r2SCAN ΔSCF on r2SCAN+rVV10 geometries gives a Cl atom (bonded to Ta; Cl-Ta 2.31 Å) of intact adsorbed TaCl5 on bare monoclinic HfO2(001) (coverage 0.95 per nm²) (remark: not checked against measurements; the surface is metastable, as it has a lower form; at best metastable, as a reacted form is lower) a Cl 2p3/2 BE shift from the 5-atom average of Cl bonded to Ta in gas-phase TaCl₅ of -1.47 eV, a Cl 2p3/2 initial-state CLS relative to the Cl bonded to Ta in the free TaCl₅ molecule, mean of 5 such atoms of -0.34 eV and a final-state component of the Cl 2p3/2 core-level shift (CLS) vs. Cl bonded to Ta in gas-phase TaCl₅, mean of 5 such atoms of -1.13 eV.

LAK on r2SCAN geometries gives a Zn atom (with a share of the trapped electrons; neighbours O at 1.95, 1.97 and 2.00 Å; nearest metal In at 2.64 Å; 5.17 Å from the defect) at interstitial H (charge -1; as a hydroxyl; nearest metals In at 2.6 Å, In at 2.6 Å, Ga at 2.7 Å, Ga at 2.8 Å and Ga at 3.0 Å) in amorphous In-Ga-Zn-O (In:Ga:Zn = 1:2:1) (remark: such values missed their lab check; a learned potential made the glass; metals trap two of the electrons, and in HSE06 such forms are almost never as stable as charge +1; includes a lasting rearrangement of the glass) a C_Q (e²qQ/h) of ⁶⁷Zn of 14.2 MHz and an asymmetry parameter η of the electric field gradient tensor of 0.47.

RPBE//r2SCAN+rVV10 gives the reaction Br* + H* → HBr(g) (recombinative desorption) at neighbouring atoms of two dimers in one row (Ge-Br and Sn-H) on H-terminated Ge(001)-(2×1) except at the reaction site (periodic surface cell, 2.56 nm²) (remark: not checked against measurements) a net reaction energy to the desorbed, separated products of 1.39 eV, a ΔE_rxn (adsorbed products, before desorption) of 1.40 eV and an energy needed to release the adsorbed product into the gas phase of 0.00 eV.

HSE06 on r2SCAN geometries predicts that a Zn atom (bonded to 4 O; 3.06 Å from the defect) at an O vacancy (charge +2; the missing O was bonded to 1 In and 3 Zn; nearest metals Zn at 1.9 Å, Zn at 2.1 Å, In at 2.5 Å, Zn at 2.6 Å and Zn at 3.1 Å) in amorphous In-Ga-Zn-O (In:Ga:Zn = 2:1:3) (remark: such values missed their lab check; a learned potential made the glass) has a C_Q (e²qQ/h) of ⁶⁷Zn of -13.2 MHz.

HISS gives a substitutional fluorine impurity (F_O) in an amorphous oxide of Ga and Zn in the atomic ratio 1:2 (parent site O, CN = 4: Ga 1.85 Å, Zn 2.01 Å, Zn 2.01 Å, Zn 2.10 Å, Fermi level: CBM, references: ½F₂, ½O₂) (remark: a learned potential made the glass; not checked against measurements; one site in one model; may include the glass's own relaxation) a formation energy in charge state +1 of 0.32 eV and a formation energy in charge state -1 of -0.31 eV.

harmonic transition-state theory on optB88-vdW//rev-vdW-DF2 predicts that scission of surface-bound (CH₃)₂NNH₂ into surface-bound N(CH₃)₂ and NH₂ on Rh(111) predosed with Cl to 6.0 atoms/nm² (cell cross-section 1.01 nm^2) (remark: the same calculation in rev-vdW-DF2 missed its lab check on clean surfaces' barriers; the layer rearranges into a higher form than its reference, and a lower one may exist; any barrier to entering the layer is left out; may be too fast, as any rise to the separated fragments isn't counted) has a log10 of the reactive uptake coefficient at 300 °C, excluding site blocking by the layer of 0.0.

r2SCAN gives an O atom (bonded to 3 In at 1.99 to 2.11 Å) in amorphous In₂O₃ (a-In₂O₃) (undefected host, quenched structure no. 7) (remark: such values missed their lab check; a learned potential made the glass) a ¹⁷O quadrupolar coupling constant C_Q of 5.64 MHz and an asymmetry parameter η of the electric field gradient tensor of 0.44.

rev-vdW-DF2 gives the band of the bend of OH bonded to In and Zr (the 3rd highest in wavenumber of 3 such; one mode per cell) at the reacting site after the step O-ZrCl3* + H2O → O-ZrCl2(OH)* + HCl (earlier: ZrCl4 binds at O-H and loses Cl as HCl) on amorphous InGaZnO4 with 6.9 OH per nm² (1.2 nm² cell) (remark: not checked against measurements; one small patch, and a learned potential made the glass; other bonds also changed, which the equation doesn't show; the product may have lower forms) an infrared intensity I⊥ (per cell, field perpendicular to the surface plane) of 9.4 km/mol.

HSE06 ΔSCF gives an N atom (bonded to 4 Ga at 1.86 to 2.01 Å; 3.2 Å from the defect's centre; 6.0 Å into the GaN from the interface at the N face (000-1) of GaN) at an N vacancy (charge +3; 6.0 Å into the GaN from the interface at the N face (000-1) of GaN) in a stack of Si₃N₄ on polar-face GaN (remark: atoms' shifts narrowly missed their lab check; one small model of the interface) a change in the same atom's N 1s binding energy on introducing the defect of 1.34 eV.

r2SCAN-D4//ωB97X-D3(BJ) gives the reactant complex of the gas-phase ligand exchange Hf(N(CH3)2)4 + SiH2Cl2 → Hf(N(CH3)2)3Cl + SiH2ClN(CH3)2 (singlet spin state) (remark: not checked against measurements) an enthalpy minus the summed enthalpies of the isolated reactants, all at 298 K of -38.5 kJ/mol.

r2SCAN+rVV10//rev-vdW-DF2 gives the reaction Ru(chd)(CO)3* → Ru(chd)(CO)2* + CO* on Al-terminated RuAl(100) precovered with 1.2 chd per nm² (1.61 nm² cell, chd: 1,3-cyclohexadiene) (remark: the same calculation in rev-vdW-DF2 missed its lab check on clean surfaces' barriers; the saddle has no imaginary mode on a rigid slab; DFT didn't follow the whole path) an energy barrier for the surface reaction from the adsorbed initial state of 0.88 eV.

PBEsol ΔSCF on HSE06 geometries predicts that an O atom (bonded to 1 Al at 1.81 Å and 2 Ga at 1.91 Å; 1.9 Å from the defect's centre; 0.3 Å into the amorphous Al2O3 from the interface) at a Ga dangling bond (backed by two As and one O) (charge 0; spin moment 1 μB; 0.5 Å into the GaAs from the interface) in a stack of Al₂O₃ on the Ga-terminated GaAs(001) surface (remark: atoms' shifts narrowly missed their lab check; one small model of the interface) has an O 1s core-level shift in the initial-state approximation, relative to the average for atoms inside the amorphous Al₂O₃ in the absence of the defect of 0.08 eV and a final-state term in ΔEB(O 1s), taking the interior mean of the defect-free amorphous Al₂O₃ as zero of -1.29 eV.

r2SCAN on HSE06 geometries predicts that F_O in zircon-type ZrSiO₄ (charge 0, spin 1/2, about Cs symmetry, nucleus: O with 1 Si at 1.63 Å and 2 Zr at 2.20 to 2.26 Å, 2.26 Å from the atom with the most spin) (remark: this charge is never the stable one; in a test radical the isotropic part was over 25% off the all-electron value) has a ¹⁷O Fermi contact term of 2.23 MHz and an axial component of the ¹⁷O hyperfine tensor, (A∥ − A_iso)/2 of -0.62 MHz.

r2SCAN+rVV10 gives an isolated Ru adatom on Ru(0001) with 0.25 ML Cl (remark: the adatom is metastable, as it's lower once it enters or rearranges the surface; the slab's magnetism may be an artefact; the added element's arrangement is assumed) a nearest-neighbor Cl distance at the lowest-energy site of 2.30 angstrom, a height h at the preferred adsorption site, above the top atom of the clean surface of -0.12 angstrom, a q_Bader at the most stable adsorption site of 0.40 e and an absolute value of the Hirshfeld-projected spin moment on the adatom, most stable site of 0.00 μB.

r2SCAN on r2SCAN+rVV10 geometries gives a C atom (in C6H14N; bonded to H, N and 2 C; one of 2 alike) of the adsorbed product of the step SiH3(NiPr2) → SiH3* + NiPr2* on bare TiN(100) (coverage 0.86 per nm²) (remark: the product may have lower forms) a ground-state QTAIM charge of C of 0.44 e and a spread of initial-state C 1s binding-energy shifts over like sites (maximum minus minimum) of 0.06 eV.

r2SCAN ΔSCF on r2SCAN+rVV10 geometries predicts that a Cl atom (in ClH2NOV; bonded to V) of the adsorbed product of the step O-VOCl2* + NH3 → O-VOCl(NH2)* + HCl (earlier: VOCl3 binds at O-H and loses Cl as HCl) on α-cristobalite SiO₂ (101) with silanol number αOH = 4.9 nm⁻² (single silanols) (adsorbed at a surface density of 0.61 × 10¹⁴ per cm²) (remark: not checked against measurements; the product may have lower forms) has a Cl 2p3/2 binding energy shift relative to Cl bonded to V in gas-phase VOCl₃ of -1.29 eV, a ΔBE_initial(Cl 2p3/2) vs. Cl bonded to V in VOCl₃(g) of -0.77 eV and a final-state contribution to the Cl 2p3/2 core-level shift relative to Cl bonded to V in gas-phase VOCl₃ of -0.52 eV.

ωB97M-V/SMD//B3LYP-D4 gives the aqueous cleavage of the Si-O bond of Si(OH)3-OH by water (6 further explicit waters, in pure water, an alternative to the lowest path found, associative path) (remark: this method missed its lab check) a Gibbs free energy barrier at 25 °C (largest rise from the reactants or any preceding minimum) of 83.6 kJ/mol.

HSE06 (relaxed in HSE06) gives interstitial hydrogen in amorphous indium magnesium oxide (In:Mg = 5:1) (realization no. 6 of the 145-atom cell, electron chemical potential at the CBM, atomic reference ½H₂) (remark: a learned potential made the glass; not checked against measurements; the trap may ionise in a larger cell; includes a lasting rearrangement of the glass) a formation energy of a hydroxyl with two nearby trapped electrons at the most stable site in charge state -1 of 0.34 eV.

ωB97X-D3(BJ) predicts that gaseous Hf(CH3)2CpCl has a μ_tot of 2.78 D.

r2SCAN-D4/SMD//B3LYP-D4 gives the aqueous cleavage of the Ge-Si bond of Ge(SiH3)(OH)2-SiH3 (a cluster model of SiGe) by OH⁻ (no further explicit waters, etchant at 1 mol/L, associative path) (remark: this method missed its lab check; with so few waters the separated reactants lie too high, so the etchant seems too reactive) a G_rel of the product complex (25 °C, reference: infinitely separated reactants) of -54.2 kJ/mol.

PBE0-D3(BJ)/SMD//B3LYP-D4 gives the aqueous cleavage of the Si-O bond of Si(CH₂Cl)(CH₃)₂-OSiH₃ (a cluster model of a silylated oxide or low-k film) by H₃PO₄ (3 extra explicit H2O, [etchant] = 1 M, direct route, no adduct) (remark: this method missed its lab check; the change with temperature is unreliable) a per-bond log10 TST rate (rate in s⁻¹) for 1 M etchant at T = 80 °C of -4.1 and a per-bond log10 TST rate (rate in s⁻¹) for 1 M etchant at T = 160 °C of -2.9.

HISS + transition-state theory with a kT/h prefactor predicts that a Ga dangling bond (backed by three N) near the interface of Al2O3 on Al0.25Ga0.75N(0001) (0.9 Å into the Al0.25Ga0.75N from interface 1, the Ga face, (0001), of Al0.25Ga0.75N against Al2O3, total charge 0, reaction: Ga-H + NH3 → Ga-NH2 + H2) (remark: one path at one site in one model; an end point may not be fully relaxed; not checked against measurements) has a log10 of the reverse-reaction rate per second with zero-point vibrational energy correction, 125 °C of 4.8 and a log10 of the reverse-reaction rate per second with zero-point vibrational energy correction, 400 °C of 8.4.

HSE06 predicts that Sc_Al in ordered In₀.₂₅Al₀.₇₅As [No. 215] (ordered alloy) has a dNN(Sc–As) at q = 0 of 2.60 angstrom and an off-center displacement of Sc (charge state 0) of 0.01 angstrom.

G0W0@ωB97X-D3(BJ)//ωB97X-D3(BJ) gives gaseous MgCl(NiPr2) (name: chloro(diisopropylamido)magnesium) (remark: not checked against measurements) a vertical ionization energy from occupied level 8 (counted from the HOMO, degenerate levels as one) of 12.9 eV, a vertical ionization energy from occupied level 9 (counted from the HOMO, degenerate levels as one) of 14.0 eV, a vertical ionization energy from occupied level 10 (counted from the HOMO, degenerate levels as one) of 14.5 eV, a vertical ionization energy from occupied level 11 (counted from the HOMO, degenerate levels as one) of 15.0 eV, a vertical ionization energy from occupied level 12 (counted from the HOMO, degenerate levels as one) of 15.7 eV and a vertical ionization energy from occupied level 13 (counted from the HOMO, degenerate levels as one) of 16.5 eV.

PBEsol ΔSCF on r2SCAN+rVV10 geometries gives a C atom (in C4H10AlO; bonded to 3 H and Al) of reacted AlMe2(OiPr) (split into C4H10AlClO (with Cl from the slab, with no bond to the surface) and CH3 (on Ge)) on Si0.5Ge0.5(100)-(2×1), with one Cl on each dimer atom (coverage 0.82 per nm²) (remark: not checked against measurements; one random arrangement of the alloy; other products may be lower) a C 1s binding energy shift relative to C bonded to 3 H and Al in gas-phase AlMe2(OiPr) of -0.51 eV.

r2SCAN+rVV10 predicts that the band of the rock of NH2 bonded to Si (mixed with the motion of the slab's own bonds; one mode per cell) at the reacting site before the step N-Hf(NH2)(NMe2)2* + NH3 → N-Hf(NH2)2(NMe2)* + HNMe2 (earlier: Hf(NMe2)4 binds at N-H and loses NMe2 as HNMe2, then NH3 replaces the grafted group's NMe2 with NH2, releasing HNMe2) on β-Si₃N₄(0001) with 6.0 NH₂/nm² and 6.0 NH/nm² (supercell cross-section 1.5 nm²) (remark: not checked against measurements) has an infrared intensity I⊥ (per cell, field perpendicular to the surface plane) of 0.6 km/mol.

r2SCAN ΔSCF gives Hᵢ in zincblende CdTe [No. 216] (charge -1, atom: Cd with 1 H at 1.95 Å, 4 Te at 2.84 to 3.33 Å and 1 Cd at 3.35 Å, 2.0 Å from the defect) (remark: such values missed their lab check, which had only other elements) an EB(Cd 3d) − EB(Cd 3d, perfect crystal) of -0.63 eV, an initial-state term of ΔEB(Cd 3d) (defective minus perfect crystal) of -0.61 eV and a core-hole screening component of the cadmium 3d XPS chemical shift vs. the defect-free crystal of -0.02 eV.

r2SCAN+rVV10 on r2SCAN geometries gives an extra Co atom in amorphous ZrSiO4 (mean over cells' lowest sites) (remark: not checked against measurements; a learned potential made the glass) a (2+/3+) charge transition level above the VBM of 0.40 eV and a (+/2+) charge transition level above the VBM of 2.75 eV.

r2SCAN + T-matrix predicts that Ti on Al's site in wurtzite AlN [P63mc] (charge +1) (remark: not checked against measurements; the defect's scattering is probably a little low; a charged defect's resonance can depend on the cell's size) has a ν_res, lowest resonant scattering frequency of phonons, sharp or broad, from phase shifts of 6.5 THz.

r2SCAN on HSE06 geometries gives Be_C in cubic diamond (C) (charge +1, spin 3/2, about Td symmetry, nucleus: C with 4 C at 1.54 Å, 4.36 Å from the atom with the most spin, mean of 12 alike) a site spin magnetisation (Voronoi-cell integration) of 0.002 electrons.

HSE06 on r2SCAN geometries predicts that an O atom (bonded to 1 In and 2 Zn; 3.13 Å from the defect) at interstitial H (charge -1; as a hydroxyl; nearest metals Ga at 2.3 Å, In at 2.7 Å, In at 2.8 Å, In at 3.1 Å and Ga at 3.2 Å) in amorphous In-Ga-Zn-O (In:Ga:Zn = 2:3:1) (remark: such values missed their lab check; a learned potential made the glass; it may ionize in a larger cell; metals trap two of the electrons, and in HSE06 such forms are almost never as stable as charge +1) has a ¹⁷O quadrupolar coupling constant C_Q of 4.51 MHz.

DD-PBE0 on HSE06 geometries gives the (Ca_Al–Zr_Al) defect complex in α-Al₂O₃ (charge +1, spin 1/2, about C1 symmetry, nucleus: Al with 6 O at 1.79 to 2.19 Å, 2.19 Å from the atom with the most spin) a ²⁷Al nuclear quadrupole coupling constant (NQCC) of -6.89 MHz and a site spin magnetisation (Voronoi-cell integration) of -0.008 electrons.